Calculated properties

1. cubic Y2O3 (space group Ia-3), Ni on Y's site, charge -2, spin 1/2, on the Y site with 6 O at a mean 2.28 Å, about C1 symmetry, nucleus: Y with 6 O at 2.22 to 2.33 Å, 3.24 Å from the atom with the most spin: DD-PBE0 on HSE06 geometries (remark: hardly checked against measurements for such a metal; the isotropic part lacks core polarization) isotropic part of the ⁸⁹Y hyperfine tensor 3.35 MHz, axial component b of the ⁸⁹Y hyperfine tensor (where A∥ = a + 2b) 0.18 MHz